DFT results

We ran r²SCAN (on a learned potential's structures, which DFT didn't relax again where its forces were small, with any size correction from that potential's own relaxations) on YSc3O6 (space group P21/m) (remark: here with no correction for the supercell's size) and found that its lowest energy barrier for long-range migration of interstitial Cu is 1.176 eV.

We ran r²SCAN+U (on a learned potential's structures, which DFT didn't relax again where its forces were small, with any size correction from that potential's own relaxations) on barium nickel tungstate (space group Fm-3m, #225) (ion: Cu, by: interstitial, directions: 1) (remark: here with no correction for the supercell's size) and found that its lowest energy barrier for long-range migration of interstitial Cu is 0.176 eV.

We ran r²SCAN (on a learned potential's structures, which DFT didn't relax again where its forces were small, with any size correction from that potential's own relaxations) on silver metagermanate (space group P2<sub>1</sub>2<sub>1</sub>2<sub>1</sub>, #19) (remark: here with no correction for the supercell's size) and found that its lowest energy barrier for long-range migration of interstitial Cu is 0.686 eV.

We ran r²SCAN (on a learned potential's structures, which DFT didn't relax again where its forces were small, with any size correction from that potential's own relaxations) on brownmillerite Sr2In2O5 (space group Ima2) (ion: Cu, by: interstitial, directions: 1) and found that its lowest energy barrier for long-range migration of interstitial Cu is 0.45 eV.

When cubic perovskite RbPaO<sub>3</sub> is calculated with r²SCAN (on a learned potential's structures, which DFT didn't relax again where its forces were small, with any size correction from that potential's own relaxations), the lowest energy barrier for long-range migration of interstitial Cu is 1.56 eV.

When tetragonal strontium stannate is calculated with r²SCAN (on a learned potential's structures, which DFT didn't relax again where its forces were small, with any size correction from that potential's own relaxations) (remark: here with no correction for the supercell's size), the lowest energy barrier for long-range migration of interstitial Cu is 1.404 eV.

We ran r²SCAN (on a learned potential's structures, which DFT didn't relax again where its forces were small, with any size correction from that potential's own relaxations) on clinoenstatite-type magnesium metagermanate and found that its lowest energy barrier for long-range migration of interstitial Cu is 1.342 eV.

When BaTb<sub>2</sub>O<sub>4</sub> (space group Pnma, #62) is calculated with r²SCAN (on a learned potential's structures, which DFT didn't relax again where its forces were small, with any size correction from that potential's own relaxations), the lowest energy barrier for long-range migration of interstitial Cu is 1.003 eV.

We ran r²SCAN (on a learned potential's structures, which DFT didn't relax again where its forces were small, with any size correction from that potential's own relaxations) on Ba<sub>5</sub>Ti<sub>2</sub>W<sub>2</sub>O<sub>15</sub> (space group P-3m1, #164) (remark: here with no correction for the supercell's size) and found that its lowest energy barrier for long-range migration of interstitial Cu is 1.516 eV.

We ran r²SCAN (on a learned potential's structures, which DFT didn't relax again where its forces were small, with any size correction from that potential's own relaxations) on Ca<sub>2</sub>Ti<sub>3</sub>O<sub>8</sub> (space group C2/m, #12) and found that its lowest energy barrier for long-range migration of interstitial Cu is 0.562 eV.

We ran r²SCAN+U (on a learned potential's structures, which DFT didn't relax again where its forces were small, with any size correction from that potential's own relaxations) on kagome-staircase manganese orthovanadate and found that its lowest energy barrier for long-range migration of interstitial Cu is 0.566 eV.

We ran r²SCAN (on a learned potential's structures, which DFT didn't relax again where its forces were small, with any size correction from that potential's own relaxations) on strontium metasilicate (space group P-1, #2) and found that its lowest energy barrier for long-range migration of interstitial Cu is 0.782 eV.

We ran r²SCAN (on a learned potential's structures, which DFT didn't relax again where its forces were small, with any size correction from that potential's own relaxations) on BaLa<sub>2</sub>(Te<sub>3</sub>O<sub>8</sub>)(TeO<sub>3</sub>)<sub>2</sub> (space group C2/c, #15) (remark: here with no correction for the supercell's size) and found that its lowest energy barrier for long-range migration of interstitial Cu is 0.838 eV.

When Mg<sub>2</sub>Ge<sub>3</sub>O<sub>8</sub> (space group C2/m, #12) is calculated with r²SCAN (on a learned potential's structures, which DFT didn't relax again where its forces were small, with any size correction from that potential's own relaxations), the lowest energy barrier for long-range migration of interstitial Cu is 0.105 eV.

We ran r²SCAN+U (on a learned potential's structures, which DFT didn't relax again where its forces were small, with any size correction from that potential's own relaxations) on SnVO<sub>4</sub> (space group Cmmm, #65) (remark: here with no correction for the supercell's size) and found that its lowest energy barrier for long-range migration of interstitial Cu is 0.212 eV.

When Ti<sub>8</sub>O<sub>13</sub> (space group P-1, #2) (ion: Cu, by: interstitial, directions: 1) is calculated with r²SCAN (on a learned potential's structures, which DFT didn't relax again where its forces were small, with any size correction from that potential's own relaxations), the lowest energy barrier for long-range migration of interstitial Cu is 0.677 eV.

When BaLa<sub>2</sub>PdO<sub>5</sub> (space group P4/mbm, #127) (ion: Cu, by: interstitial, directions: 1) is calculated with r²SCAN (on a learned potential's structures, which DFT didn't relax again where its forces were small, with any size correction from that potential's own relaxations), the lowest energy barrier for long-range migration of interstitial Cu is 0.848 eV.

We ran r²SCAN (on a learned potential's structures, which DFT didn't relax again where its forces were small, with any size correction from that potential's own relaxations) on Al<sub>3</sub>SiCN<sub>3</sub> (space group Pm, #6) (ion: Cu, by: interstitial, directions: 1) and found that its lowest energy barrier for long-range migration of interstitial Cu is 0.978 eV.

We ran r²SCAN (on a learned potential's structures, which DFT didn't relax again where its forces were small, with any size correction from that potential's own relaxations) on AlGeO<sub>3</sub> (space group P-31m, #162) and found that its lowest energy barrier for long-range migration of interstitial Cu is 0.218 eV.

We ran r²SCAN (on a learned potential's structures, which DFT didn't relax again where its forces were small, with any size correction from that potential's own relaxations) on ordered Ba<sub>0.5</sub>Ca<sub>0.5</sub>Nb<sub>2</sub>N<sub>4</sub> (space group P-31m, #162) and found that its lowest energy barrier for long-range migration of interstitial Cu is 0.742 eV.

When Pr2Ti2O7 (space group Fd-3m) (ion: Cu, by: interstitial, directions: 1) is calculated with r²SCAN (on a learned potential's structures, which DFT didn't relax again where its forces were small, with any size correction from that potential's own relaxations), the lowest energy barrier for long-range migration of interstitial Cu is 1.486 eV.

When Sr<sub>3</sub>V<sub>5</sub>O<sub>12</sub> (space group Ia-3d, #230) is calculated with r²SCAN+U (on a learned potential's structures, which DFT didn't relax again where its forces were small, with any size correction from that potential's own relaxations), the lowest energy barrier for long-range migration of interstitial Cu is 0.69 eV.

We ran r²SCAN (on a learned potential's structures, which DFT didn't relax again where its forces were small, with any size correction from that potential's own relaxations) on Gd2MoO6 (space group C2/c) and found that its lowest energy barrier for long-range migration of interstitial Cu is 0.987 eV.

When ordered Ga<sub>0.75</sub>Al<sub>0.25</sub>N (space group Pm, #6) is calculated with r²SCAN (on a learned potential's structures, which DFT didn't relax again where its forces were small, with any size correction from that potential's own relaxations), the lowest energy barrier for long-range migration of interstitial Cu is 0.776 eV.

We ran r²SCAN (on a learned potential's structures, which DFT didn't relax again where its forces were small, with any size correction from that potential's own relaxations) on SrGd2O4 (space group Pnma) and found that its lowest energy barrier for long-range migration of interstitial Cu is 1.009 eV.

When Na<sub>2</sub>SnTeO<sub>6</sub> (space group P2<sub>1</sub>/c, #14) is calculated with r²SCAN (on a learned potential's structures, which DFT didn't relax again where its forces were small, with any size correction from that potential's own relaxations) (remark: here with no correction for the supercell's size), the lowest energy barrier for long-range migration of interstitial Cu is 0.514 eV.

We ran r²SCAN (on a learned potential's structures, which DFT didn't relax again where its forces were small, with any size correction from that potential's own relaxations) on strontium pyrotantalate (space group Cmcm, #63) (ion: Cu, by: interstitial, directions: 1) and found that its lowest energy barrier for long-range migration of interstitial Cu is 0.195 eV.

When cubic perovskite strontium titanate (ion: Cu, by: interstitial, directions: 1) is calculated with r²SCAN (on a learned potential's structures, which DFT didn't relax again where its forces were small, with any size correction from that potential's own relaxations), the lowest energy barrier for long-range migration of interstitial Cu is 1.136 eV.

We ran r²SCAN+U (on a learned potential's structures, which DFT didn't relax again where its forces were small, with any size correction from that potential's own relaxations) on FeAlTiO<sub>5</sub> (space group Cmc2<sub>1</sub>, #36) (ion: Cu, by: interstitial, directions: 1) and found that its lowest energy barrier for long-range migration of interstitial Cu is 1.01 eV.

We ran r²SCAN (on a learned potential's structures, which DFT didn't relax again where its forces were small, with any size correction from that potential's own relaxations) on Ca<sub>3</sub>Y<sub>2</sub>Si<sub>3</sub>O<sub>12</sub> (space group Pnma, #62) (ion: Cu, by: interstitial, directions: 1) and found that its lowest energy barrier for long-range migration of interstitial Cu is 1.53 eV.

When Hf<sub>3</sub>SnO<sub>8</sub> (space group I-42m, #121) (ion: Cu, by: interstitial, directions: 1) is calculated with r²SCAN (on a learned potential's structures, which DFT didn't relax again where its forces were small, with any size correction from that potential's own relaxations), the lowest energy barrier for long-range migration of interstitial Cu is 0.721 eV.

When scheelite hafnium germanate (ion: Cu, by: interstitial, directions: 1) is calculated with r²SCAN (on a learned potential's structures, which DFT didn't relax again where its forces were small, with any size correction from that potential's own relaxations) (remark: here with no correction for the supercell's size), the lowest energy barrier for long-range migration of interstitial Cu is 0.77 eV.